formula  case  method  remark  binding energy (positive if bound) relative to interstitial H 4.6 Å into the amorphous Al$_2$O$_3$, Fermi level at the CBM of amorphous HfO$_2$ [eV]
O-deficient site (V_O) with added H close to the a-HfO$_2$/a-Al$_2$O$_3$ interface  5.0 Å into the a-Al$_2$O$_3$ from interface 1  DFT-HSE06  one site in one model; not checked against measurements  -0.08